Computed values

Task: estimate the r²SCAN ΔSCF on r²SCAN+rVV10 geometries result for a C atom (in a molecule with no bond to the surface; bonded to 2 H and 2 C; C-C 1.52 Å) of intact adsorbed butanal on OH-terminated amorphous SiO$_{2}$ (4.1 OH nm⁻²) (surface coverage 0.69 nm⁻²) (remark: its lab check passed, but had no case like this; one small patch, and a learned potential made the glass; the surface is metastable, as it has a lower form; at best metastable, as a reacted form is lower).
Answer: C 1s XPS peak position on a binding-energy scale zeroed at the adsorbate-free surface's vacuum level and calibrated with one measured line 290.46 eV